Simulation summary

- Cd5MgTe6 (space group No. 3), Bi substituting for Cd (site 3 of 3), substitution level 1/10: DFT (PBEsol) computed widest gap in the density of states around E_F 0.656 eV, computed gap between the highest occupied and lowest unoccupied levels 0.000 eV
- GaInSe2 (space group No. 156), Bi substituting for Se (site 4 of 4), substitution level 1/16: r2SCAN+D3(BJ) computed widest gap in the density of states around E_F 0.287 eV
- Nb2HgTl5S8 (space group No. 5), small pair separation: r2SCANh computed widest gap in the density of states around E_F 2.052 eV, computed gap between the highest occupied and lowest unoccupied levels 2.052 eV
- Mo2TlO2Cl7 (space group No. 2), Sb substituting for Mo (5-fold site), substitution level 1/8: DFT (PBEsol) computed widest gap in the density of states around E_F 0.946 eV, computed gap between the highest occupied and lowest unoccupied levels 0.541 eV